At the DFT (r2SCAN) level, Hf2Si3Se (space group No. 63) shows an average volume per atom of 17 Å^3/atom.
At the DFT (r2SCAN) level, PbBiAlTiO6 (space group No. 160) shows an average volume per atom of 12 Å^3/atom.
At the DFT (r2SCAN) level, CuNiO2 (space group No. 141) shows an average volume per atom of 9 Å^3/atom.
According to r2SCANh, FrGaSiO4 (space group No. 33) has an average volume per atom of 17 Å^3/atom.
At the r2SCAN+U level, Rh2Mo3O12 (space group No. 148) shows an average volume per atom of 17 Å^3/atom.
According to r2SCAN+rVV10, CsKZnBe2Te4 (space group No. 12) has an average volume per atom of 30 Å^3/atom.
At the r2SCAN+rVV10 level, CsScTeSe (space group No. 164) shows an average volume per atom of 32 Å^3/atom.
According to DFT (r2SCAN), Ba2Nb7H2O8 (space group I4/mmm) has an average volume per atom of 14 Å^3/atom.
At the r2SCAN+rVV10 level, BaAg3Sb2 (space group C2/m) shows an average volume per atom of 26 Å^3/atom.
According to r2SCAN+rVV10, LiCd3InS5 (space group No. 6) has an average volume per atom of 24 Å^3/atom.
At the r2SCAN+rVV10 level, Cu7S (space group No. 129) shows an average volume per atom of 13 Å^3/atom.
At the DFT (r2SCAN) level, MgHgSi2O6 (space group No. 15) shows an average volume per atom of 12 Å^3/atom.